Calculations on C15H23NO (C2) with r²SCAN+rVV10 yield a single-crystal elastic constant C46 of -0.1 GPa.

Calculations on the 193Ir Mössbauer spectrum of Ta3W2Ir (No. 123) with DFT (r2SCAN) yield a δ(Ir) relative to metallic Ir of 1.37 mm/s.

Calculations on Ba6PdPt2Au (No. 146) with DFT (r2SCAN) yield a resistivity × MFP, worst axis of 41.7 ×10⁻¹⁶ Ω m².

Calculations on LaTi(PO4)2 (C2) with r²SCAN+U yield a mean local plus induced spin moment per Ti atom of 1 μB.